Computed values

compound; case; theory; remark; ion-clamped dielectric constant perpendicular to c; ε_∞,∥
wurtzite Al0.75Sc0.25N with As on 2.08% of the anion sites; stress-free, one quasi-random Al36Sc12N47As cell; HSE06 hybrid DFT; the same calculation in r2SCAN+rVV10 missed its lab check; 4.71; 4.96
wurtzite Al0.83Sc0.17N with Y on 8.33% of the cation sites; stress-free, one quasi-random Al36Sc8Y4N48 cell; GGA-PBEsol; the same calculation in r2SCAN+rVV10 missed its lab check; 5.28; 5.53
w-Al0.75Sc0.25N:(Be,O) with Be substituting 2.08% of cations and O substituting 2.08% of anions; relaxed lattice parameters and positions (zero stress), one Al35Sc12BeN47O SQS, no configurational averaging; DFT-LDA; the same calculation in r2SCAN+rVV10 missed its lab check; 5.10; 5.38
wurtzite Al0.67Sc0.33N with Ga on 8.33% of the cation sites; (0001) film at 0% biaxial strain, one quasi-random Al28Sc16Ga4N48 cell; GGA-PBEsol; the same calculation in r2SCAN+rVV10 missed its lab check; 5.50; 5.81
wurtzite AlN co-doped with Ca (8.33% of cation sites) and Zr (8.33% of cation sites); film orientation (0001), -3% biaxial strain, Al40Ca4Zr4N48 simulation cell, one quasi-random structure; GGA-PBEsol; the same calculation in r2SCAN+rVV10 missed its lab check; 5.10; 5.38
wurtzite GaN co-doped with Zn (8.33% of cation sites) and Sn (8.33% of cation sites); relaxed lattice parameters and positions (zero stress), one Ga40Zn4Sn4N48 SQS, no configurational averaging; DFT-LDA; the same calculation in r2SCAN+rVV10 missed its lab check; 6.10; 6.37
wurtzite AlN co-doped with Sr (25% of cation sites) and Hf (25% of cation sites); relaxed lattice parameters and positions (zero stress), one Al24Sr12Hf12N48 SQS, no configurational averaging; r2SCAN+rVV10; this method missed its lab check; 5.43; 5.54
Gd-doped wurtzite AlN with Gd on 16.7% of cation sites; film orientation (0001), 0% biaxial strain, Al40Gd8N48 simulation cell, one quasi-random structure; GGA-PBEsol; the same calculation in r2SCAN+rVV10 missed its lab check; 5.29; 5.44
Zn0.67Mg0.33O (wurtzite), Zr content 4.17% of cation sites, compensating cation vacancies 4.17% of cation sites; relaxed lattice parameters and positions (zero stress), one Zn28Mg16Zr2O48 SQS, no configurational averaging; GGA-PBEsol; the same calculation in r2SCAN+rVV10 missed its lab check; 3.97; 4.10
Dy-doped wurtzite GaN with Dy on 33.3% of cation sites; relaxed lattice parameters and positions (zero stress), one Ga32Dy16N48 SQS, no configurational averaging; HSE06 hybrid DFT; the same calculation in r2SCAN+rVV10 missed its lab check; 5.65; 5.72
Er-doped wurtzite GaN with Er on 8.33% of cation sites; relaxed lattice parameters and positions (zero stress), one Ga44Er4N48 SQS, no configurational averaging; DFT-LDA; the same calculation in r2SCAN+rVV10 missed its lab check; 5.87; 6.04
wurtzite ZnO co-doped with Li (16.7% of cation sites) and B (16.7% of cation sites); relaxed lattice parameters and positions (zero stress), one Zn32Li8B8O48 SQS, no configurational averaging; r2SCAN meta-GGA; the same calculation in r2SCAN+rVV10 missed its lab check; 3.60; 3.70
wurtzite Al0.75Sc0.25N with Ge on 12.5% of the cation sites and compensating vacancies on 4.17% of the cation sites; stress-free, one quasi-random Al28Sc12Ge6N48 cell; r2SCAN meta-GGA; the same calculation in r2SCAN+rVV10 missed its lab check; 4.93; 5.13
wurtzite AlN co-doped with Sr (12.5% of cation sites) and Ti (12.5% of cation sites); relaxed lattice parameters and positions (zero stress), one Al36Sr6Ti6N48 SQS, no configurational averaging; r2SCAN+rVV10; this method missed its lab check; 5.12; 5.33
wz-AlN with Sc on 50% of all cation sites, ordered into alternate cation layers along c; no external stress, supercell composition Al24Sc24N48; r2SCAN+rVV10; this method missed its lab check; 5.45; 5.40
wurtzite-structure GaN; relaxed lattice, no epitaxial constraint; GGA-PBEsol; the same calculation in r2SCAN+rVV10 missed its lab check; 5.84; 6.03
wurtzite AlN with Y on 33.3% of the cation sites; stress-free, one quasi-random Al32Y16N48 cell; DFT-LDA; the same calculation in r2SCAN+rVV10 missed its lab check; 5.63; 5.71
Lu-doped wurtzite AlN with Lu on 16.7% of cation sites; film orientation (0001), +3% biaxial strain, Al40Lu8N48 simulation cell, one quasi-random structure; DFT-LDA; the same calculation in r2SCAN+rVV10 missed its lab check; 5.02; 5.25
wurtzite GaN co-doped with Sr (12.5% of cation sites) and Ge (12.5% of cation sites); relaxed lattice parameters and positions (zero stress), one Ga36Sr6Ge6N48 SQS, no configurational averaging; DFT-LDA; the same calculation in r2SCAN+rVV10 missed its lab check; 6.24; 6.31
wurtzite AlN with oxygen substituted on 6.25% of anion sites and a compensating cation-vacancy concentration of 2.08% of cation sites; (0001) film under 0% biaxial epitaxial strain, Al47N45O3 cell; r2SCAN meta-GGA; the same calculation in r2SCAN+rVV10 missed its lab check; 4.07; 4.25
Lu-doped wurtzite Al0.83Sc0.17N with Lu on 16.7% of cation sites; relaxed lattice parameters and positions (zero stress), one Al32Sc8Lu8N48 SQS, no configurational averaging; DFT-LDA; the same calculation in r2SCAN+rVV10 missed its lab check; 5.41; 5.65
wurtzite ZnO with 2.08% of the anions replaced by Se; no external stress, supercell composition Zn48O47Se; r2SCAN meta-GGA; the same calculation in r2SCAN+rVV10 missed its lab check; 4.43; 4.51
wurtzite AlN with Mg on 25% of the cation sites and Zr on 25% of the cation sites, with the dopants filling whole columns along c; stress-free, Al24Mg12Zr12N48 cell; GGA-PBEsol; the same calculation in r2SCAN+rVV10 missed its lab check; 5.61; 5.98
wurtzite Al0.75Sc0.25N co-doped with Ca (2.08% of cation sites) and Hf (2.08% of cation sites); relaxed lattice parameters and positions (zero stress), one Al34Sc12HfCaN48 SQS, no configurational averaging; DFT-LDA; the same calculation in r2SCAN+rVV10 missed its lab check; 5.25; 5.51